Simulation summary

compound & symmetry & system & method & remark & result \\
\hline
Rb2TeBr6 & I4/m & - & HSE & - & V/N 37 A^3/atom \\
K4Ta3BiO12 & Im-3m & - & GGA-PBEsol & - & theoretical maximum gap around the Fermi energy 0.802 eV; theoretical energy gap between occupied and unoccupied states 0.802 eV \\
MgLa2Y & I-4m2 & (100) surface, 12.3 Å film & HISS & - & N(E) within ~0.2 eV of EF 1.059 states/eV per atom \\
HfZrSbAs & P63mc & substitutional Ta on the Zr site, site fraction 1/8 & r²SCAN & - & substitution energy E_sub 2.2 eV \\
Hf3Ge & P1 & neutral Ge interstitial, 32-atom cell, Ge-rich & vdW-DF2 & doubtful: it includes the strain energy of another functional's geometry & formation enthalpy 2.3 eV \\
Sc2AlP3 & C222 & - & r²SCAN+rVV10 & doubtful: it includes the strain energy of another functional's geometry & E_f -0.9 eV/atom \\
Al7N2As5 & Cm & substitutional Cd on the Al site (site 4 of 4), site fraction 1/14 & HSE & doubtful & total spin moment ms of the cell 0.000 μB; maximum local spin moment 0.000 μB \\
Sc6Te2Se & C2/m & - & r²SCAN & - & mean nearest-neighbour (NN) distance of tellurium for a coordination number of 9 3.054 angstrom \\
TeAsI & P21/m & atomically thin sheet, 1 layer thick & r²SCAN+D3(BJ) & - & theoretical minimum direct band gap 1.324 eV \\
TiNbCSn & P-6m2 & - & BEEF-vdW & - & N(E) within ~0.4 eV of EF 0.563 states/eV per atom \\
Ga8P3As5 & Cm & - & M05 & - & theoretical maximum gap around the Fermi energy 2.528 eV; theoretical energy gap between occupied and unoccupied states 2.528 eV \\
SrSn2Te3 & Pmc21 & substitutional In on the Sn site (6-fold site), site fraction 1/8 & r²SCAN & - & a 4.367 angstrom; b-axis length 11.88 angstrom; c-axis lattice parameter 7.880 angstrom; average bond length at the dopant site (6 nearest neighbors) 3.269 angstrom; per-atom volume change ΔV/V0 -1.035 % \\
chalcopyrite silver indium telluride & - & substitutional Bi on the In site, site fraction 1/10 & DFT-LDA & doubtful: it includes the strain energy of another functional's geometry & substitution energy E_sub 1.1 eV \\
Mg3ZrCu8 & P3m1 & Zn substituting for Cu (site 1 of 4), 1 in 24 & r²SCAN & - & substitution energy E_sub -0.3 eV \\
MgZnGa4O8 & C2/m & neutral O vacancy defect (next to 3 Ga and 1 Zn), relative to the pure elements, supercell of 28 atoms & HSE & doubtful: it includes the strain energy of another functional's geometry & formation enthalpy 4.9 eV \\
Mg2Pd5Al & Pbam & substitutional Pb on the Mg site, site fraction 1/8 & GGA-PBEsol & - & substitution energy E_sub 1.4 eV \\
La3Al4Ge2 & C2/m & - & r²SCAN & - & N(E) within ~0.2 eV of EF 0.346 states/eV per atom \\
Pt2AgS4 & I41/amd & - & HSE & - & N(E) within ~0.4 eV of EF 0.476 states/eV per atom \\
Heusler MnCo2Sn & - & substitutional Li on the Co site, with 12.5% lithium & PBEsol+DMFT & - & long-time d-shell moment in the paramagnet (maximum over sites) 3.484 μB; largest instantaneous d-electron local moment 3.642 μB \\
Nb5Pd4As4 & - & (110)-oriented film, t ≈ 7 Å, outermost Pd atoms replaced with Au & r²SCAN & - & workfunction 4.7 eV \\
Y2Pt8P & Cm & neutral antisite Y on the Pt sublattice (site 2 of 5), 33 atoms per supercell & r²SCAN & - & N(E) within ~0.4 eV of EF 0.469 states/eV per atom \\
(001) YCuS2 surface & P212121 & film 6.2 angstroms in thickness & GGA-PBEsol & - & ionization potential (IP) 5.5 eV \\
Mg2Ir5AlB2 & P4/mbm & substitutional Fe on the Ir site (4-fold site), site fraction 1/20 & r²SCAN & - & a 9.360 angstrom; c-axis lattice parameter 2.925 angstrom; average bond length at the dopant site (4 nearest neighbors) 2.198 angstrom; per-atom volume change ΔV/V0 -0.397 % \\
In5AlN4As2 & P3m1 & substitutional Sn on the In site (site 1 of 5), site fraction 1/15 & HSE & - & N(E) within ~0.4 eV of EF 0.105 states/eV per atom \\
Cs2Ca2PAs & P4mm & substitutional Ag on the Ca site, site fraction 1/8 & r²SCAN+D4 & - & total spin moment ms of the cell 0.999 μB; maximum local spin moment 0.131 μB \\
MgNiO3 & R-3 & - & r²SCAN & - & a 4.883 angstrom; c-axis lattice parameter 13.49 angstrom; mass density 4.687 g/cm³; mean distance to the closest neighbouring atom 1.888 angstrom; mean nearest-neighbour (NN) distance of nickel for a coordination number of 6 1.872 angstrom \\
Ag5Cu & P4/mmm & - & r²SCAN & - & a 2.887 angstrom; c-axis lattice parameter 11.75 angstrom; mass density 10.23 g/cm³; mean distance to the closest neighbouring atom 2.784 angstrom; minimum interatomic distance 2.682 angstrom \\
(11-20) Ga3N2P surface & P3m1 & film 10.2 angstroms in thickness & GGA-PBEsol & - & ionization potential (IP) 4.7 eV \\
(100) CaPt2GaSi surface & P4/nmm & film 8.3 angstroms in thickness & HSE & - & theoretical band gap 0.0 eV \\
InAl4AsSb4 & R3m & - & r²SCAN & - & electron effective mass 0.10 m₀ \\
TiRu3Al2 & P4/mmm & neutral Ru vacancy (next to 8 Al), 24-atom cell & GGA-PBEsol & doubtful & N(E) within ~0.4 eV of EF 0.598 states/eV per atom \\
MgCu2SiS2TeSe & Cm & - & HSE12 & - & V/N 22 A^3/atom \\